Computed values

| compound | space group | system | method | remark | surface energy per unit area [J/m^2] |
|---|---|---|---|---|---|
| WMo2C3(010) surface | Cm, #8 | t_film = 4.3 Å | DFT (r2SCAN) | - | 3.72 |
| Fe3Co(100) surface | Pmma, #51 | t_film = 4.0 Å | PET-OMat-S (machine-learned potential) | - | 2.44 |
| Hg3SeTe2(100) surface | I-4m2, #119 | t_film = 6.8 Å | DFT-PBE | doubtful: it includes the strain energy of another functional's geometry | 0.13 |
| w-BN | P63mc | (10-10) surface, 13.3 Å film | DFT-PBEsol | doubtful: it includes the strain energy of another functional's geometry | 2.28 |
| InSb(110) surface | - | t_film = 14.1 Å | DFT (r2SCAN) | - | 0.44 |
| MgSi | P-1 | (010) surface, 17.3 Å film | BLYP | doubtful: it includes the strain energy of another functional's geometry | 0.44 |
| LaBC(100) surface | I4mm, #107 | t_film = 9.9 Å | DFT (r2SCAN) | - | 0.93 |
| ordered Sc0.6Ga0.4N(100) surface | C2/m, #12 | t_film = 13.9 Å | DFT (LDA) | - | 1.85 |
| Ca2PtZn(010) surface | Amm2, #38 | t_film = 6.3 Å | DFT-PBEsol | doubtful: it includes the strain energy of another functional's geometry | 0.86 |
| TaAs2(100) surface | C2/m, #12 | t_film = 12.2 Å | DFT-PBE | doubtful: it includes the strain energy of another functional's geometry | 1.50 |
| ordered Mg0.5Cd0.5Se(11-20) surface | R3m, #160 | t_film = 8.5 Å | MACE-MPA-0+D3(BJ) (machine-learned potential) | - | 0.53 |
| ordered In0.5Ga0.5P(11-20) surface | P3m1, #156 | t_film = 6.1 Å | DFT-PBE | - | 0.57 |
| GaAl6(100) surface | C2/m, #12 | t_film = 14.1 Å | DFT-PBEsol | - | 1.04 |
| Nb2WCrN2(110) surface | P4mm, #99 | t_film = 8.7 Å | DFT (r2SCAN) | doubtful | 2.43 |
| B20 RuGe(001) surface | - | t_film = 7.2 Å | DFT-PBEsol | - | 1.94 |
| ordered Cd0.4Zn0.6S0.8Se0.2(11-20) surface | R3m, #160 | t_film = 4.0 Å | PET-MAD-S 1.6 (machine-learned potential) | - | 0.37 |